First-principles data

orthorhombic MoNi5 (Cmmm), external pressure of 4 GPa by r2SCAN+SOC -> cell volume per atom 11 Å3/atom
WCu5 (R32), on the lattice of WPt5 by LAK -> spin polarization near the Fermi level 21.24 %, largest local magnetic moment (spin contribution) 1.987 μ_B
tetragonal In2AlBSb4 (P-42m) by PBEsol -> bulk elastic modulus 55 GPa
Li2HgGeTe4 (I-42m) by vdW-DF-cx -> calculated minimum direct band gap 0.461 eV